Compound  Symmetry  System  Theory  Result
Ta2WCN2  Amm2  -  PET-OMAD-S (machine-learned potential)  shear modulus (Hill average) 182.5 GPa; Young's modulus (Hill average) 458.6 GPa; Poisson's ratio (Hill average) 0.257; longitudinal speed of sound in a polycrystal 6.219 km/s; transverse speed of sound in a polycrystal 3.559 km/s; elastic Debye temperature 525.3 K
Cd4HgTe5  Imm2  -  PBEsol  shear modulus (Hill average) 14.11 GPa; Young's modulus (Hill average) 37.95 GPa; Poisson's ratio (Hill average) 0.345; longitudinal speed of sound in a polycrystal 3.098 km/s; transverse speed of sound in a polycrystal 1.507 km/s
CuZnS2  P-4m2  -  PBE  density of states within about 0.4 eV of the Fermi level 0.590 states/eV per atom; shear modulus (Hill average) 22.15 GPa; Young's modulus (Hill average) 60.46 GPa; elastic constant C11 106.9 GPa; elastic constant C12 47.15 GPa; elastic constant C13 66.52 GPa
AlBP2  C2/m  (100) facet, 11.8 Å film  PBE  density of states within about 0.2 eV of the Fermi level 0.251 states/eV per atom